First-principles data

* Mg2ZnAl3 [R-3m]: r²SCAN electrons per atom (filled shells, Zn 3d) 9.9, band centre from the Fermi level (filled shells, Zn 3d) -8.04 eV, electrons per atom (filled shells, Al 3p) 2.9, band centre from the Fermi level (filled shells, Al 3p) -3.81 eV
* V2WSe6 [C2/m]: HSE06 calculated band gap 0.00 eV